Simulation summary

We ran TASK on r²SCAN geometries on Hg-substituted GaAs (F-43m, Ga-site dopant fraction 6.25%, dopant concentration 1.4×10²¹ cm⁻³) (without spin-orbit coupling, periodic arrangement of neutral dopant atoms, undoped bulk r2SCAN cell dimensions) (remark: not checked against measurements) and found that its L-valley offset from the conduction band edge in the undoped material is 0.340 eV and its doping-induced shift of the L valley relative to the conduction band edge is 0.017 eV.
We ran r²SCAN on Sn-substituted GaSb (F-43m, Ga-site dopant fraction 6.25%, dopant concentration 1.1×10²¹ cm⁻³) (neutral dopants in a periodic supercell, lattice constants fixed at the undoped r2SCAN+rVV10 values, without SOC) (remark: not checked against measurements) and found that its L-valley offset from the conduction band edge in the undoped material is 0.195 eV, its doping-induced shift of the L valley relative to the conduction band edge is -0.014 eV, its Ec(0.81 ΓX) − E_CBM in the undoped host is 0.559 eV and its change from undoped to doped in the band-edge-referenced energy of the conduction valley 0.81 of the way from the zone centre to X is -0.058 eV.
We ran LAK on r²SCAN geometries on GaP (space group F-43m) doped with 3.9×10²⁰ cm⁻³ Ge occupying 1.56% of the P sublattice (without spin-orbit coupling, periodic arrangement of neutral dopant atoms, undoped bulk r2SCAN cell dimensions) (remark: not checked against measurements; its carriers are neither clearly free nor bound) and found that its L-valley offset from the conduction band edge in the undoped material is 0.229 eV, its doping-induced shift of the L valley relative to the conduction band edge is 0.000 eV, its Γ-valley energy relative to the conduction band minimum in the undoped host is 0.660 eV and its conduction valley shift (EΓ − Ec)_doped − (EΓ − Ec)_undoped is -0.004 eV.
When SiGe (space group F-43m) doped with 3.7×10²⁰ cm⁻³ Mg occupying 1.56% of the Ge sublattice (chemically ordered alloy, periodic neutral impurities, r2SCAN lattice of the undoped host, spin-orbit coupling neglected) is calculated with r²SCAN (remark: not checked against measurements; its carriers are neither clearly free nor bound), the L-valley offset from the conduction band edge in the undoped material is 0.421 eV and the doping-induced shift of the L valley relative to the conduction band edge is -0.005 eV.
When Cd-substituted SiGe (F-43m, Si-site dopant fraction 6.25%, dopant concentration 1.5×10²¹ cm⁻³) (chemically ordered alloy, periodic neutral impurities, r2SCAN lattice of the undoped host, spin-orbit coupling neglected) is calculated with HSE06 on r²SCAN geometries (remark: not checked against measurements), the L-valley offset from the conduction band edge in the undoped material is 0.426 eV.
We ran TASK on r²SCAN geometries on AlSb (space group F-43m) doped with 2.7×10²⁰ cm⁻³ S occupying 1.56% of the Sb sublattice (neutral dopants in a periodic supercell, lattice constants fixed at the undoped r2SCAN+rVV10 values, without SOC) (remark: not checked against measurements; its carriers are neither clearly free nor bound) and found that its L-valley offset from the conduction band edge in the undoped material is 0.373 eV and its Γ-valley energy relative to the conduction band minimum in the undoped host is 0.956 eV.
When GaSb (space group F-43m) doped with 5.5×10²⁰ cm⁻³ Al occupying 3.12% of the Ga sublattice (neutral dopants in a periodic supercell, lattice constants fixed at the undoped r2SCAN+rVV10 values, without SOC) is calculated with TASK on r²SCAN geometries (remark: not checked against measurements), the L-valley offset from the conduction band edge in the undoped material is 0.225 eV, the doping-induced shift of the L valley relative to the conduction band edge is -0.029 eV, the Ec(0.81 ΓX) − E_CBM in the undoped host is 0.684 eV and the change from undoped to doped in the band-edge-referenced energy of the conduction valley 0.81 of the way from the zone centre to X is -0.051 eV.
We ran r²SCAN on Zn-substituted AlSb (F-43m, Al-site dopant fraction 6.25%, dopant concentration 1.1×10²¹ cm⁻³) (neutral dopants in a periodic supercell, lattice constants fixed at the undoped r2SCAN+rVV10 values, without SOC) (remark: not checked against measurements) and found that its L-valley offset from the conduction band edge in the undoped material is 0.229 eV, its doping-induced shift of the L valley relative to the conduction band edge is -0.013 eV, its Γ-valley energy relative to the conduction band minimum in the undoped host is 0.626 eV and its conduction valley shift (EΓ − Ec)_doped − (EΓ − Ec)_undoped is -0.032 eV.
We ran HSE06 on r²SCAN geometries on AlSb (space group F-43m) doped with 5.4×10²⁰ cm⁻³ C occupying 3.12% of the Al sublattice (neutral dopants in a periodic supercell, lattice constants fixed at the undoped r2SCAN+rVV10 values, without SOC) (remark: not checked against measurements) and found that its L-valley offset from the conduction band edge in the undoped material is 0.191 eV, its doping-induced shift of the L valley relative to the conduction band edge is 0.020 eV, its Γ-valley energy relative to the conduction band minimum in the undoped host is 0.527 eV and its conduction valley shift (EΓ − Ec)_doped − (EΓ − Ec)_undoped is -0.003 eV.
We ran TASK on r²SCAN geometries on Cu-substituted ZnTe (F-43m, Zn-site dopant fraction 6.25%, dopant concentration 1.1×10²¹ cm⁻³) (neutral dopants in a periodic supercell, lattice constants fixed at the undoped r2SCAN+rVV10 values, without SOC) (remark: not checked against measurements) and found that its L-valley offset from the conduction band edge in the undoped material is 0.263 eV and its doping-induced shift of the L valley relative to the conduction band edge is -0.007 eV.